Crystal  Symmetry  Functional  Bulk modulus B0 [GPa]
RbNaCdSe2  I-4m2  SevenNet-0+D3(BJ) (machine-learned potential)  23
ScZrZn intermetallic  P4/nmm, tetragonal  DFT (PBEsol)  85
A15 Mo3Ga  Pm-3n, cubic  DFT (PBEsol)  249
GeHf2C3  P3m1  MACE-MPA-0 (machine-learned potential)  141
ZrCo2BSi  I4mm  DFT (PBEsol)  224
LiTiRhPb  F-43m  PET-OMAD-S+D3(BJ) (machine-learned potential)  141
Ba2ZrGeO6  Fm-3m  DFT (PBEsol)  172
CaPtGeSi2  I4mm  DFT (PBEsol)  105
LaEuPo2  P4/mmm, tetragonal  hybrid DFT (HSE06)  42
ordered SrS0.5Se0.5  R-3m, rhombohedral  DFT (PBEsol)  49
Au2Ag2SnSb  I4mm  DFT (PBEsol)  102
ZrSHCl  R3m, rhombohedral  HSE06+D3(BJ)  55